Calculated properties

Task: estimate the DFT-PBE result for CFeO2Sr (P4/mmm) (spins ferromagnetic).
Answer: elastic constant C13 56.23 GPa, elastic constant C33 355.2 GPa, elastic constant C44 33.67 GPa and largest spin moment on one atom 1.927 μB

Q: What does rigid-ion Morse (force field) give for BaO6SrZr2 (Cmmm)?
A: The volume is 14.6 Å³ per atom.